[ωB97M-V/SMD//B3LYP-D4] TS1 for In–As cleavage by H2SO4 in the InAs cluster model In(OH)2(H2O)-AsH2 in aqueous solution, 3 further explicit waters, etchant at 1 mol/L, its parts already together, a path on which the metal first binds the new group; at this point: In-O forms (remark: the vibrations don't confirm a saddle): IAO charge q(As) of the leaving atom = -0.13 e, WBI of the forming In–O bond = 0.19